Computed values

Within PET-OMat-S (machine-learned potential), the V(Ga)× defect (next to 1 N) in AlGa₅N₃P₃ (space group #8) (pure-element reservoirs, 36-atom supercell) is found to have a formation enthalpy of 3.08 eV.

The Pd(Mg)× defect in Pd₃Mg₂As₂ (space group #12) (pure-element reservoirs, 28-atom supercell) was studied in hybrid DFT (HSE06) (remark: doubtful: it includes the strain energy of another functional's geometry), where its formation enthalpy equals 0.68 eV.

Within DFT (PBEsol), the V(Cu)× defect (site 2 of 3) in Cu₃Zr (space group #12) (in the zirconium-rich limit, using a cell of 36 atoms) is found to have a formation enthalpy of 1.09 eV.

Within PET-MAD-S 1.6 (machine-learned potential), the Rh(Al)× defect in Al₃RhNb₂ (space group #194) (pure-element reservoirs, 36-atom supercell) is found to have a formation enthalpy of 0.57 eV.

A neutral Te vacancy in Nb5Te (space group Cmmm) (24-atom cell, Nb-rich) was studied in DFT (PBEsol), where its formation enthalpy equals 2.90 eV.

A neutral Zr vacancy in Zr4Bi3 (space group I-43d) (28-atom cell, Zr-rich) was studied in DFT (PBEsol), where its formation enthalpy equals 0.76 eV.

Within DFT (PBEsol), the V(P)× defect (site 4 of 4) in GaIn₂P₂As (space group #6) (pure-element reservoirs, 24-atom supercell) is found to have a formation enthalpy of 2.47 eV.

The V(In)× defect in InMg₇ (space group #225) (in the magnesium-rich limit, using a cell of 64 atoms) was studied in MS-PBEl (remark: doubtful), where its formation enthalpy equals 0.94 eV.

The V(Ti)× defect (site 1 of 2) in Ti₆C₅F (space group #12) (pure-element reservoirs, 36-atom supercell) was studied in DFT (PBEsol), where its formation enthalpy equals 6.55 eV.

Within r2SCAN+rVV10, the V(S)× defect in Ni₃Rb₂S₄ (space group #69) (pure-element reservoirs, 36-atom supercell) is found to have a formation enthalpy of 2.71 eV.

The V(Zr)× defect (site 2 of 2) in TiZr₂SiO₈ (space group #35) (pure-element reservoirs, 48-atom supercell) was studied in MACE-MPA-0+D3(BJ) (machine-learned potential), where its formation enthalpy equals 13.85 eV.

The Heᵢ× defect in TiMnF₆ (space group #225) (pure-element reservoirs, 32-atom supercell) was studied in DFT (r2SCAN), where its formation enthalpy equals 0.01 eV.

The V(Sc)× defect in Ga₃PdSc₂ (space group #194) (pure-element reservoirs, 36-atom supercell) was studied in hybrid DFT (HSE06) (remark: doubtful: it includes the strain energy of another functional's geometry), where its formation enthalpy equals 1.70 eV.

Within PET-OMat-S (machine-learned potential), the V(Ta)× defect in Ru₆TaTi (space group #123) (pure-element reservoirs, 32-atom supercell) is found to have a formation enthalpy of 3.41 eV.

Within DFT (r2SCAN), the V(Fe)× defect in Fe₂MgBa₃O₉ (space group #164) (pure-element reservoirs, 30-atom supercell) (remark: doubtful) is found to have a formation enthalpy of 8.97 eV.

The Sc(Ba)× defect in PbScBa₂O₆ (space group #225) (pure-element reservoirs, 30-atom supercell) was studied in DFT (r2SCAN), where its formation enthalpy equals -1.99 eV.

The V(Ta)× defect (site 2 of 4) in NbTa₄CN₄ (space group #156) (pure-element reservoirs, 40-atom supercell) was studied in AM05 (remark: doubtful: it includes the strain energy of another functional's geometry), where its formation enthalpy equals 4.12 eV.

Within DFT (LDA), the V(S)× defect (site 1 of 2) in AlGaS₃ (space group #155) (pure-element reservoirs, 70-atom supercell) (remark: doubtful: it includes the strain energy of another functional's geometry) is found to have a formation enthalpy of 2.75 eV.

The V(Nb)× defect (site 2 of 2) in ordered Ta₀.₂Nb₀.₈C (space group #166) (pure-element reservoirs, 40-atom supercell) was studied in MACE-MPA-0 (machine-learned potential), where its formation enthalpy equals 4.71 eV.

The V(Cu)× defect (site 2 of 3) in Cu₅Na₈O₁₀ (space group #8) (pure-element reservoirs, 46-atom supercell) was studied in DFT (r2SCAN), where its formation enthalpy equals 1.19 eV.

Within hybrid DFT (HSE06), the Hᵢ× defect in Nb₂PdS₆ (space group #12) (pure-element reservoirs, 27-atom supercell) (remark: doubtful: it includes the strain energy of another functional's geometry) is found to have a formation enthalpy of 0.07 eV.

The Pb(Cl)× defect in PbRbSbCl₆ (space group #149) (pure-element reservoirs, 27-atom supercell) was studied in DFT (r2SCAN), where its formation enthalpy equals 2.11 eV.

A neutral V vacancy (site 1 of 4) in V8GaC4 (space group P-1) (26-atom cell, from the pure elements) was studied in DFT (r2SCAN), where its formation enthalpy equals 3.65 eV.

Within hybrid DFT (HSE06), the V(Sc)× defect in Ga₂CuSc₂ (space group #127) (pure-element reservoirs, 30-atom supercell) (remark: doubtful: it includes the strain energy of another functional's geometry) is found to have a formation enthalpy of 3.30 eV.